DFT results

CuGaS2 (R-3m), neutral O interstitial, 28-atom cell, from the pure elements | DFT (LDA) (remark: doubtful: it includes the strain energy of another functional's geometry) | ΔE<sub>f</sub>: -1.83 eV
W4S7Te (P3m1), neutral W vacancy (site 3 of 4), 36-atom cell, from the pure elements | PET-OMat-S+D3(BJ) (machine-learned potential) | ΔE<sub>f</sub>: 5.88 eV
fct iron platinum, neutral vacant Pt site (VPt), 32-atom simulation cell, Pt-rich chemical potentials | MACE-MPA-0 (machine-learned potential) | ΔE<sub>f</sub>: 2.19 eV
HgZnTe<sub>2</sub> (R3m), neutral vacant Zn site (VZn), biaxially strained by +2.4% in the (0001) plane ({111} in cubic notation), cell of 28 atoms, elemental reference states | PET-OMat-S+D3(BJ) (machine-learned potential) | ΔE<sub>f</sub>: 1.70 eV
B20 nickel monosilicide, neutral Ni on the Si site (NiSi), 32-atom simulation cell, Ni-rich chemical potentials | DFT-PBE | ΔE<sub>f</sub>: -2.19 eV
CuAu-type InGaAs<sub>2</sub>, neutral Ga on the As site (GaAs), 32 atoms per supercell, pure elements as reference | PET-OMAD-S (machine-learned potential) | ΔE<sub>f</sub>: 1.66 eV
LaScSi<sub>2</sub>O<sub>7</sub> (C2), neutral vacant O site (VO) (site 2 of 4), 33 atoms per supercell, pure elements as reference | MACE-MPA-0+D3(BJ) (machine-learned potential) | ΔE<sub>f</sub>: 6.46 eV
Ga<sub>2</sub>NP (R3m), neutral P interstitial (P<sub>i</sub>), 28 atoms per supercell, pure elements as reference | DFT-PBE | ΔE<sub>f</sub>: 1.74 eV
In<sub>3</sub>GaO<sub>6</sub> (R3), neutral vacant Ga site (VGa), 40 atoms per supercell, pure elements as reference | PET-OMat-S (machine-learned potential) | ΔE<sub>f</sub>: 9.03 eV
Zr<sub>4</sub>Al<sub>2</sub>CN (P-3m1), neutral Al interstitial (Al<sub>i</sub>), 32 atoms per supercell, pure elements as reference | DFT-PBEsol | ΔE<sub>f</sub>: -0.35 eV
Sb2Se2Te, neutral Se vacancy (3-fold site) in a sheet, under +1.5% of biaxial strain in its plane, 35-atom cell, from the pure elements | DFT-PBE | ΔE<sub>f</sub>: 1.45 eV
InGaAlAs<sub>3</sub> (P3m1), neutral Al on the Ga site (AlGa), 24 atoms per supercell, pure elements as reference | PBE+D3(BJ) | ΔE<sub>f</sub>: -0.22 eV
Ga<sub>5</sub>AlP<sub>3</sub>As<sub>3</sub> (Pm), neutral interstitial F (F<sub>i</sub>), 24 atoms per supercell, pure elements as reference | PET-MAD-S 1.6 (machine-learned potential) | ΔE<sub>f</sub>: -2.40 eV
Ga<sub>5</sub>AlN<sub>6</sub> (Cm), neutral vacant N site (VN) (site 2 of 6), 36 atoms per supercell, pure elements as reference | PET-OMat-S (machine-learned potential) | ΔE<sub>f</sub>: 2.85 eV
GaAl<sub>4</sub>As<sub>4</sub>Sb (Cm), neutral vacant As site (VAs) (site 4 of 4), 30 atoms per supercell, pure elements as reference | SevenNet-0 (machine-learned potential) | ΔE<sub>f</sub>: 2.64 eV
Na<sub>3</sub>Sc<sub>3</sub>Ag<sub>6</sub>As<sub>4</sub>P<sub>2</sub> (P321), neutral vacant As site (VAs) (next to 6 Ag and 3 Na), 36 atoms per supercell, pure elements as reference | DFT-PBE | ΔE<sub>f</sub>: 1.16 eV